Q: What does vdW-DF2 give for a (11-20)-oriented RhCsSe2 surface (space group P-3m1) (9.7 Å thin film)?
A: The electron affinity is 3.24 eV.

Q: What does TM give for a (11-20)-oriented silver aluminum selenide surface (space group R-3m) (5.6 Å thin film)?
A: The electron affinity is 4.30 eV.

Q: What does vdW-DF-cx give for a 2D form of ordered In0.5Ga0.5Te (remark: doubtful)?
A: The electron affinity is 3.97 eV.

Q: What does DFT (LDA) give for a 2D form of scandium oxyiodide (space group C2/m) (2 ML)?
A: The electron affinity is 4.09 eV.

Q: What does DFT-PBEsol give for a (11-20)-oriented InCdPSe surface (space group R3m) (10.5 Å thin film)?
A: The electron affinity is 4.29 eV.

Q: What does DFT-r2SCAN give for a (110)-oriented NbVO4 surface (space group C2/m) (11.0 Å thin film)?
A: The electron affinity is 4.18 eV.

Task: estimate the DFT-r2SCAN result for a (110) film of BaInTaO5 (about 11 Å thick (on the ordered crystal's own axes), with Ra for the outermost Ba).
Answer: electron affinity 2.24 eV

Q: What does N12-SX give for a (100)-oriented BeNaP surface (space group P4/nmm) (5.6 Å thin film)?
A: The electron affinity is 2.60 eV.

Task: estimate the DFT (LDA) result for a (11-20)-oriented Si3CGe2 surface (space group P3m1) (3.6 Å thin film).
Answer: electron affinity 4.55 eV

Task: estimate the DFT-PBEsol result for the (100) surface of Pb2SeTe (space group I41/amd) (15.7 Å film).
Answer: electron affinity 3.97 eV

Q: What does HISS give for a (100)-oriented MnY2AsO8 surface (space group I-4m2) (10.6 Å thin film)?
A: The electron affinity is 4.79 eV.

Task: estimate the DFT-HSE06 result for a neutral Se vacancy in a sheet of BiSeBr (36-atom cell) (remark: doubtful).
Answer: electron affinity 4.79 eV

Q: What does DFT-r2SCAN give for the (110) surface of RbUAuSe3 (space group Cmcm) (7.9 Å film)?
A: The electron affinity is 3.99 eV.

Task: estimate the DFT-r2SCAN result for a (110)-oriented SnGe2 surface (space group Imma) (hydrogen-terminated film, 9.9 Å thick).
Answer: electron affinity 3.49 eV

Task: estimate the r2SCAN+D3(BJ) result for a 2D form of TeSe2 (space group C2/m) (3 ML).
Answer: electron affinity 4.10 eV

Task: estimate the MS-PBEl result for a (100)-oriented CdAg2SiTe4 surface (space group I-42m) (9.4 Å thin film).
Answer: electron affinity 4.53 eV

Task: estimate the HSE03+SOC result for the (11-20) surface of GaAl3PSb3 (space group R3m) (10.6 Å film) (remark: doubtful: this k-mesh is coarse for a metal).
Answer: electron affinity 4.20 eV

Task: estimate the HISS result for the (10-10) surface of In3SbTe2 (space group P-3m1) (7.5 Å film) (remark: doubtful: this k-mesh is coarse for a metal).
Answer: electron affinity 3.86 eV

Q: What does r2SCAN+rVV10 give for a (001)-oriented VSr2N3 surface (space group C2/c) (6.1 Å thin film)?
A: The electron affinity is 1.91 eV.

Task: estimate the DFT-r2SCAN result for a (010)-oriented Cd2CaCs2S4 surface (space group C2/m) (8.4 Å thin film).
Answer: electron affinity 2.36 eV

Q: What does DFT-PBEsol give for a (100)-oriented mercury sulfide surface (space group Pmn21) (15.3 Å thin film)?
A: The electron affinity is 4.61 eV.

Q: What does DFT (LDA) give for a (010)-oriented lithium metaplumbate surface (space group C2/c) (4.6 Å thin film)?
A: The electron affinity is 4.44 eV.

Task: estimate the mBEEF result for a 2D form of Pd3PtSe8 (space group C2/m) (thickness 1 layer).
Answer: electron affinity 4.96 eV

Task: estimate the HISS result for a (11-20)-oriented ordered Ba0.5Sr0.5Te surface (space group R3m) (9.4 Å thin film).
Answer: electron affinity 2.05 eV

Q: What does DFT (LDA) give for the (11-20) surface of KMg2Cd2As3 (space group R-3m) (4.4 Å film)?
A: The electron affinity is 3.06 eV.

Q: What does rev-vdW-DF2 give for a (010)-oriented Ag2GeS3 surface (space group Cc) (6.0 Å thin film)?
A: The electron affinity is 4.55 eV.

Task: estimate the DFT-HSE06 result for a (010)-oriented Pb2CaTe3 surface (space group Immm) (12.8 Å thin film).
Answer: electron affinity 2.94 eV

Q: What does MS-B86bl give for the (11-20) surface of InAl2PSb2 (space group P3m1) (8.5 Å film)?
A: The electron affinity is 3.90 eV.

Q: What does DFT-PBEsol give for a (010) film of MgTe (about 14 Å thick, with S for the outermost Te)?
A: The electron affinity is 3.60 eV.

Task: estimate the MS1 result for a (10-11)-oriented PbMg2F6 surface (space group P-31m) (10.3 Å thin film).
Answer: electron affinity 2.36 eV

Q: What does PBEsol+D3(BJ) give for the (001) surface of SrMgSn (space group Pnma) (4.4 Å film)?
A: The electron affinity is 1.05 eV.

Q: What does HISS give for a 2D form of CrCu2S4 (space group P-42m) (thickness 1 layer)?
A: The electron affinity is 4.71 eV.